{"compound": "C impurity at the Σ9 (221)[1-10] symmetric tilt grain boundary in face-centered cubic Rh", "system": "0.87 nm² per solute atom", "method": "DFT (PBEsol)", "remark": "the same calculation in r2SCAN missed its lab check", "minimum segregation energy over all sites, relative to an interstitial site in bulk Rh (negative if bound) [eV]": -0.65}